Computed values

compound  symmetry  system  theory  remark  result
hexagonal La₂O₃(0001) hydroxylated to 10.0 OH groups/nm²  -  I atom (in H2ISi; bonded to Si) of reacted SiH2I2 (split into H2ISi (on O) and I (on La)), coverage 0.83 × 10¹⁴ cm⁻²  r2SCAN ΔSCF on r2SCAN+rVV10 geometries  not checked against measurements; one of several forms of this termination; the surface is metastable, as it has a lower form; other products may be lower; a little less sure, as it converged slowly  core-level I 3d5/2 binding-energy shift (relative to I bonded to Si in gaseous SiH2I2) -2.77 eV; final-state (screening) part of the I 3d5/2 shift (relative to I bonded to Si in gaseous SiH2I2) -0.99 eV
zinc-blende gallium phosphide  #216  Hᵢ, total magnetization (μB): 1 for q = 0, 0 for q = -1, metastable minimum for q = 0  HISS  one charge is never the lowest (negative U); from an extrapolated curve; such barriers missed their lab check, and real ones can be far lower  classical capture barrier from the configuration-coordinate curves (hole capture at charge -1) 0.13 eV
gas-phase dissociation CoCp(CO)(CNMe)⁻ → CoCp(CO)⁻ + CNMe  -  CNMe: methyl isocyanide  ωB97M-V//ωB97X-D3(BJ)  not checked against measurements; the double hybrid and the other functionals disagree; spin-contaminated  dissociation energy at 0 K 0.52 eV
F-for-OH exchanged (5.4 nm⁻²) reconstructed amorphous Al₂O₃ with OH  -  recoil ejection of AlF from the surface, E_recoil = 12.31 eV applied to AlF as a whole along the outward surface normal, 2 Al-O and 2 Al-F surface bonds, Al 1.39 Å below the topmost atom, 1.11 nm² cell, 0 K, single trajectory, desorbing fragment = kicked atoms and any ligands dragged along, minus those lost  r2SCAN molecular dynamics  a learned potential made the glass  magnetic moment within the departing fragment's atomic spheres (at 7.52 fs) 0.00 μB; magnetic moment within the departing fragment's atomic spheres (at 15.11 fs) 0.00 μB; magnetic moment within the departing fragment's atomic spheres (at 24 fs) 0.00 μB; magnetic moment within the departing fragment's atomic spheres (at 35.63 fs) 0.00 μB; magnetic moment within the departing fragment's atomic spheres (at 51.49 fs) 0.00 μB; magnetic moment within the departing fragment's atomic spheres (at 73.99 fs) 0.00 μB
the reaction CHCHCCHO* + O* → CHCHCCO* + OH* on Rh(100)  -  -  RPBE//rev-vdW-DF2  -  activation barrier from the separately adsorbed reactants 1.49 eV
otherwise clean silicon (001)-2×1 surface with one phosphorus atom just beneath the site  -  reaction SiH2Cl* → SiH2* + Cl* (decomposition of an adsorbed fragment; the group's Cl moves to a surface Si atom that is three or more bonds from its site, and its Si atom bonds to a surface Si atom that is two bonds from its site) at the two atoms of one dimer (Si-SiH2Cl and Si-Cl), surface cell area 2.36 nm²  r2SCAN+rVV10  the reference surface relaxed to a lower form  lower bound on the transition state's imaginary frequency 91 cm-1
initially bare monoclinic HfO2(-111), then modified (O replaced by 2 Br: 5.3 per nm²)  -  recoil ejection of HfBr2 from the surface, kick along the outward normal to the group HfBr2 as a whole, which has 3 Hf-Br and 1 Hf-O bonds to the surface and whose Hf lies 2.07 Å below the highest atom, 1.31 nm² cell at 0 K, one trajectory after a recoil of 12.2 eV  r2SCAN molecular dynamics  may be off, as the trajectory didn't conserve energy well  gain in potential energy (at 220.09 fs) 5.91 eV; gain in potential energy (at 272.49 fs) 6.45 eV; gain in potential energy (at 326.73 fs) 6.46 eV
LiF  Fm-3m  in shear on (111) along [11-2], other stresses relaxed  HSE06 on r2SCAN geometries  past the first instability in r2SCAN; on a coarse k-mesh that may miss the band edges  band gap (at r2SCAN's highest stress) 9.49 eV
a shorted capacitor of polar (Pca21) Hf0.5Zr0.5O2 (001) between Mo(110) electrodes  -  8 cation planes thick, ordered alloy, bcc Mo strained to fit the film, abrupt single-domain model, polarization counted from cubic fluorite, with V in place of all the outermost cations and 1/2 O added for each outermost cation at its top interface, polarized away from the top interface  PBEsol on r2SCAN+rVV10 geometries  not checked against measurements; sensitive to spin  shift of the top interface's electron barrier from the stoichiometric interface's 0.57 eV
amorphous Ga-Zn mixed oxide with a molar Ga-to-Zn ratio of 1:1  -  H atom (neighbours Zn at 1.67 Å (which has 3 O), Zn at 1.68 Å (3 O); nearest O at 2.52 and 2.65 Å) at an O vacancy holding one H (charge 0; as H on metal; the missing O was bonded to 1 Ga and 3 Zn; nearest metals Zn at 1.7 Å, Zn at 2.0 Å, Ga at 2.2 Å, Zn at 2.7 Å and Zn at 3.0 Å)  HSE06 on r2SCAN geometries  a learned potential made the glass; it may ionize in a larger cell; this form is never the stable one in HSE06  net s spin on the atom (in its PAW sphere) 0.006 electrons
TiN(100) clean surface  -  reaction Zr(NMe2)4 → Zr(NMe2)3* + NMe2* (dissociative adsorption), surface cell area 1.16 nm²  transition-state theory on r2SCAN+rVV10  this method missed its lab check on barriers; crowded by its periodic images; its electronic state is in doubt  log10 of the rate constant of crossing the barrier in s⁻¹ (from the adsorbed state, 100 °C) -2.4; log10 of the rate constant of crossing the barrier in s⁻¹ (from the adsorbed state, 200 °C) 0.8; log10 of the rate constant of crossing the barrier in s⁻¹ (from the adsorbed state, 300 °C) 2.9; log10 of the rate constant of crossing the barrier in s⁻¹ (from the adsorbed state, 400 °C) 4.4
BN (boron nitride)  #216  C_B, μ_tot(q = 0) = 1 μB, μ_tot(q = -1) = 0 μB  HSE  one charge is never the lowest (negative U)  transition level above valence band (0/-1) 5.02 eV; transition level below conduction band (0/-1) 0.77 eV
acetic acid adsorbed on AlN(0001), with three F for every four top Al atoms  -  non-dissociative adsorption, θ = 1.00 nm⁻²  rev-vdW-DF2//r2SCAN+rVV10  not checked against measurements; the slab has an unscreened polarization field; a bond of the surface opens  adsorption energy (negative if bound) -2.70 eV
amorphous Ga-Zn mixed oxide with a molar Ga-to-Zn ratio of 1:5  -  Zn atom (bonded to 4 O at 1.87 to 2.09 Å), undefected host, quenched structure no. 7  LAK on r2SCAN geometries  such values missed their lab check; a learned potential made the glass  quadrupole coupling C_Q of ⁶⁷Zn -26.2 MHz
normal Si–Si bond plus 2 extra H atoms near the interface of SiO₂ with Si₀.₇₅Ge₀.₂₅(001) pseudomorphically strained to Si  -  depth in Si₀.₇₅Ge₀.₂₅ = 1.6 Å, relative to interface 1  HSE  one site in one model; the defect moves or rebonds away from this site; its depth differs with its charge; not checked against measurements  binding energy (positive if bound) relative to 2 free H atoms (charge +1 before and after) 4.75 eV
dissociation of adsorbed MoO₂Br₂ into adsorbed MoOBr₂ and O on the H-covered, Si-terminated Mo₃Si(110) surface (14.8 H nm⁻²)  -  1.35 nm² surface supercell  harmonic transition-state theory on optB88-vdW//rev-vdW-DF2  the same calculation in rev-vdW-DF2 missed its lab check on clean surfaces' barriers; the layer rearranges into a higher form than its reference, and a lower one may exist; the barrier may be too high, as the path starts above the reactants' lowest state; may be too fast, as any rise to the separated fragments isn't counted  log10 of the forward rate constant in s⁻¹ (200 °C) -0.4; log10 of the forward rate constant in s⁻¹ (300 °C) 2.0; log10 of the forward rate constant in s⁻¹ (400 °C) 3.7